{"compound": "LaGaSe₂", "space_group": "Pmc2₁, orthorhombic", "method": "PET-OMat-S (machine-learned potential)", "lowest zone-center optical phonon frequency (negative if imaginary) [cm⁻¹]": 61.27}
{"compound": "B2 VRu", "system": "vanadium-site Lu (Lu(V)), substitution level 1/16", "method": "GGA-PBEsol", "remark": "doubtful", "mean density of states in a window of roughly ±0.4 eV centred on E_F [states/eV per atom]": 1.433}
{"compound": "Ta₄Co₅", "system": "slab model of the (100) surface, ~12 Å slab cut parallel to {110} of the cubic parent structure, with Ni occupying the outermost Co sites", "method": "HSE06", "WF [eV]": 4.2}
{"compound": "CaMnF₅", "space_group": "C2/c, monoclinic", "method": "r2SCAN0", "remark": "not the ground state; doubtful", "calculated largest E_g near the Fermi energy [eV]": 4.281}
{"compound": "(101)-oriented Ba₂Sr₄Bi₃O₂ surface", "space_group": "I4/mmm, tetragonal", "system": "14.9 Å thin film", "method": "r²SCAN", "surface energy [J/m2]": 0.6}
{"compound": "WReS3Se", "space_group": "Cm", "system": "sheet, 1 layer", "method": "HSE06+D3(BJ)", "remark": "doubtful: it includes the strain energy of another functional's geometry", "E_f [eV/atom]": -0.5}
{"compound": "(010)-oriented BaO₃ surface", "space_group": "Aea2, orthorhombic", "system": "10.7 Å thin film", "method": "optB88-vdW", "EA [eV]": 2.5}
{"compound": "CsRbTlSb", "space_group": "Imm2, orthorhombic", "method": "PET-OMat-S (machine-learned potential)", "bulk modulus K [GPa]": 10}
{"compound": "(010)-oriented Ti₂Ni surface", "space_group": "Cmcm, orthorhombic", "system": "8.6 Å thin film", "method": "HSE06", "WF [eV]": 3.6}
{"compound": "CaOF", "space_group": "C2/m, monoclinic", "system": "O-site N (N(O)), substitution level 1/8", "method": "r²SCAN", "remark": "doubtful", "calculated largest E_g near the Fermi energy [eV]": 1.696}
{"compound": "YCuPbS₃", "space_group": "Pnma, orthorhombic", "system": "Pb-site Sb (Sb(Pb)), substitution level 1/8", "method": "vdW-DF-cx", "remark": "doubtful: the cells may differ in a second way, such as a distortion that only some of them made, so their differences needn't come from the stated change", "calculated largest E_g near the Fermi energy [eV]": 0.683, "calculated E_LUMO − E_HOMO [eV]": 0.331}
{"compound": "RbKZrCl₆", "space_group": "I-4, tetragonal", "method": "WC", "remark": "doubtful", "directionally averaged hole effective mass (harmonic mean) [m_0]": 2.391}